Simulation summary

At the r2SCAN+rVV10 level, monoclinic La$_4$SSb$_3$ (P2/c, No. 13) shows a closest La–S contact distance of 3.10 Å and a closest La–Sb contact distance of 3.17 Å.

At the r²SCAN level, orthorhombic Al$_6$GaSc (Cmmm, No. 65) shows an average Bader charge of Sc of 1.29 e, an average Bader charge of Ga of -1.05 e and an average Bader charge of Al of -0.04 e.

At the r2SCAN+rVV10 level, monoclinic BiBrCl$_2$ (Cm, No. 8) shows an energy above hull (E$_{hull}$) of 23 meV/atom, an atomization energy per atom of 2.73 eV per atom, a crystallographic density D$_x$ of 4.58 g cm⁻³ and a heat of formation with spin-orbit effects included of -0.964 eV per atom.

According to r²SCAN, orthorhombic Au$_{14}$CrSn (Amm2, No. 38) has a d$_{NN}$(Au–Au) of 2.89 Å, a closest Cr–Au contact distance of 2.90 Å and a closest Au–Sn contact distance of 2.91 Å.

According to HSE06, Rb3PbMn2Br9 (P-3m1) has a theoretical E$_{gap}$ of 3.62 eV.

At the r2SCAN+U shifted to the HSE06 gap level, triclinic Fe$_3$Na$_7$O$_8$ (P$\bar{1}$, No. 2) shows a refractive index at 589 nm at 29° to the c axis of 1.80, a refractive index at 589 nm for light polarized at 48° to b of 1.81 and a refractive index for 589 nm light polarised at an angle of 17° to the a-axis of 1.85.

At the r²SCAN level, La5Sn3Br (P63/mcm) shows a Sn 5p orbital occupancy per atom of 3.0, a centroid of the occupied Sn 5p PDOS (E$_F$ = 0) of -1.49 eV, a Br 4p orbital occupancy per atom of 5.1 and a centroid of the occupied Br 4p PDOS (E$_F$ = 0) of -6.00 eV.

At the r²SCAN level, triclinic Al$_4$Fe$_2$Y$_3$ (P$\bar{1}$, No. 2) shows a Drude plasma energy ħΩ_p of 2.61 eV, an rms band velocity at the Fermi level of 2.82 ×10⁵ m/s, an electrical resistivity times electron MFP of 22.8 ×10⁻¹⁶ Ω m², a smallest principal plasma frequency of 2.35 eV, an ω$_p$,max of 2.86 eV and an electrical resistivity times electron mean free path (ρ·λ) for transport along the best axis of 18.8 ×10⁻¹⁶ Ω m².